{"formula": "rock-salt CdSe", "case": "(110) biaxial strain, ε = -2.4%", "xc": "vdW-DF-cx", "minimum optical phonon frequency ω_min at the Γ point (imaginary modes negative) [cm-1]": 97.57}
{"formula": "Ta3PtB4", "sg": "Pmmm", "xc": "PET-OMat-S (machine-learned potential)", "minimum optical phonon frequency ω_min at the Γ point (imaginary modes negative) [cm-1]": 101.0}
{"formula": "In₂MoO₈Te", "sg": "Cmmm, No. 65", "xc": "MACE-MPA-0 (machine-learned potential)", "minimum optical phonon frequency ω_min at the Γ point (imaginary modes negative) [cm-1]": 106.7}
{"formula": "CdMn₂O₆Ti", "sg": "R3, No. 146", "case": "at the lattice parameters of CdMn₂SnO₆", "xc": "HSE06", "minimum optical phonon frequency ω_min at the Γ point (imaginary modes negative) [cm-1]": 113.1}
{"formula": "RhTi₂", "sg": "I4/mmm, No. 139", "case": "(100) biaxial strain, ε = +1%", "xc": "AM05", "minimum optical phonon frequency ω_min at the Γ point (imaginary modes negative) [cm-1]": 174.6}
{"formula": "AsNb₃P₂", "sg": "P6̄m2, No. 187", "xc": "HSE06", "minimum optical phonon frequency ω_min at the Γ point (imaginary modes negative) [cm-1]": 159.3}
{"formula": "Ba₃HfO₉Sn₂", "sg": "P3̄m1, No. 164", "xc": "r²SCAN", "minimum optical phonon frequency ω_min at the Γ point (imaginary modes negative) [cm-1]": 98.87, "κ_l,avg (300 K) [W/m·K]": 7.659, "κ_L (⊥ c, 300 K) [W/m·K]": 7.753, "c-axis lattice thermal conductivity at 300 K [W/m·K]": 7.472, "directionally averaged lattice thermal conductivity at 300 K without isotope scattering [W/m·K]": 7.710}
{"formula": "yuanjiangite (AuSn)", "xc": "PBEsol+SOC", "minimum optical phonon frequency ω_min at the Γ point (imaginary modes negative) [cm-1]": 53.25}
{"formula": "Rh3Zn2Sb", "sg": "P-3m1", "xc": "SevenNet-l3i5 (machine-learned potential)", "minimum optical phonon frequency ω_min at the Γ point (imaginary modes negative) [cm-1]": 74.52}
{"formula": "CaSiSr", "sg": "F4̄3m, No. 216", "xc": "PET-OMat-S (machine-learned potential)", "minimum optical phonon frequency ω_min at the Γ point (imaginary modes negative) [cm-1]": 153.6}
{"formula": "MoN₃Y", "sg": "Ama2, No. 40", "xc": "PET-MAD-S 1.6 (machine-learned potential)", "minimum optical phonon frequency ω_min at the Γ point (imaginary modes negative) [cm-1]": 81.42, "κ_l,avg (300 K) [W/m·K]": 5.482, "directionally averaged lattice thermal conductivity at 300 K without isotope scattering [W/m·K]": 5.511}
{"formula": "palmierite-type O₈Sr₃V₂", "xc": "PBEsol", "minimum optical phonon frequency ω_min at the Γ point (imaginary modes negative) [cm-1]": -76.94, "mean electronic dielectric constant ε_∞": 3.913, "orientationally averaged refractive index in the long-wavelength limit": 1.978, "birefringence (n_e − n_o)": 0.012}
{"formula": "HgZnS2", "sg": "Pna21", "case": "-1% biaxial strain in the (001) plane", "xc": "PET-MAD-S 1.6 (machine-learned potential)", "minimum optical phonon frequency ω_min at the Γ point (imaginary modes negative) [cm-1]": 26.95}
{"formula": "NbCrN", "sg": "P4/nmm", "case": "+1% uniaxial strain along [001]", "xc": "MACE-MPA-0 (machine-learned potential)", "minimum optical phonon frequency ω_min at the Γ point (imaginary modes negative) [cm-1]": 118.7}
{"formula": "AlAsGa₂Sb₂", "sg": "P3m1, No. 156", "case": "+0.75% [0001] uniaxial strain", "xc": "PBEsol", "minimum optical phonon frequency ω_min at the Γ point (imaginary modes negative) [cm-1]": 43.14}
{"formula": "AlAu₂GaO₄", "sg": "P6̄m2, No. 187", "xc": "r2SCAN+D4", "minimum optical phonon frequency ω_min at the Γ point (imaginary modes negative) [cm-1]": 24.64, "mean electronic dielectric constant ε_∞": 7.510, "orientationally averaged refractive index in the long-wavelength limit": 2.740, "birefringence (n_e − n_o)": -0.575}
{"formula": "MgTe", "sg": "R-3m", "xc": "rVV10", "minimum optical phonon frequency ω_min at the Γ point (imaginary modes negative) [cm-1]": 58.91}
{"formula": "AsCdNTh", "sg": "R3̄m, No. 166", "xc": "HSE06", "minimum optical phonon frequency ω_min at the Γ point (imaginary modes negative) [cm-1]": 64.41}
{"formula": "AsCsP₂Zn₄", "sg": "P4/mmm, No. 123", "xc": "r²SCAN", "minimum optical phonon frequency ω_min at the Γ point (imaginary modes negative) [cm-1]": 38.41}
{"formula": "CGeSn₆", "sg": "P3m1, No. 156", "xc": "PBEsol", "minimum optical phonon frequency ω_min at the Γ point (imaginary modes negative) [cm-1]": 22.44}
{"formula": "Ag₃FO₄S", "sg": "P4̄3m, No. 215", "case": "P = 4 GPa", "xc": "HISS", "minimum optical phonon frequency ω_min at the Γ point (imaginary modes negative) [cm-1]": 35.56}
{"formula": "Ge₃NiSe₂Te₂", "sg": "Cm, No. 8", "case": "at the lattice parameters of SnGe₃Se₂Te₂", "xc": "PET-OMat-S (machine-learned potential)", "minimum optical phonon frequency ω_min at the Γ point (imaginary modes negative) [cm-1]": -25.20}
{"formula": "TaNb2Mo5", "sg": "I4/mmm", "case": "-1.5% biaxial strain in the (001) plane", "xc": "PBEsol", "minimum optical phonon frequency ω_min at the Γ point (imaginary modes negative) [cm-1]": 136.1}
{"formula": "F₃NO₄Sn₃", "sg": "R3, No. 146", "xc": "PET-OMAD-S (machine-learned potential)", "minimum optical phonon frequency ω_min at the Γ point (imaginary modes negative) [cm-1]": 48.00}
{"formula": "NiB", "sg": "Cmcm", "xc": "HSE03", "minimum optical phonon frequency ω_min at the Γ point (imaginary modes negative) [cm-1]": 201.6}
{"formula": "In2Al2PAs3", "sg": "P-4m2", "case": "-1% biaxial strain in the (110) plane", "xc": "HSE12", "minimum optical phonon frequency ω_min at the Γ point (imaginary modes negative) [cm-1]": 61.73}
{"formula": "AlBGaInP₄", "sg": "Pm, No. 6", "xc": "GFN1-xTB (tight binding)", "minimum optical phonon frequency ω_min at the Γ point (imaginary modes negative) [cm-1]": 25.75}
{"formula": "MgS₃Sn", "sg": "R3̄, No. 148", "xc": "r2SCAN+D3(BJ)", "minimum optical phonon frequency ω_min at the Γ point (imaginary modes negative) [cm-1]": 87.67}
{"formula": "Zr2GeN", "sg": "P63/mmc", "xc": "PBEsol", "minimum optical phonon frequency ω_min at the Γ point (imaginary modes negative) [cm-1]": 82.75, "e-ph resistivity at 300 K (I ∥ ab) [μΩ cm]": 15.79, "c-axis resistivity due to electron-phonon scattering at 300 K [μΩ cm]": 35.68, "λ": 0.527, "electron mean free path (EMFP) at 300 K [nm]": 5.931}
{"formula": "InV₂", "sg": "I4/mmm, No. 139", "case": "(001) biaxial strain, ε = -1%", "xc": "HSE06", "minimum optical phonon frequency ω_min at the Γ point (imaginary modes negative) [cm-1]": 165.5}
{"formula": "MoTa₇", "sg": "P4/mmm, No. 123", "xc": "PET-OMat-S (machine-learned potential)", "minimum optical phonon frequency ω_min at the Γ point (imaginary modes negative) [cm-1]": 84.58}
{"formula": "Ga₂MoTi₃", "sg": "P4/mmm, No. 123", "xc": "PET-MAD-S 1.6 (machine-learned potential)", "minimum optical phonon frequency ω_min at the Γ point (imaginary modes negative) [cm-1]": 79.68}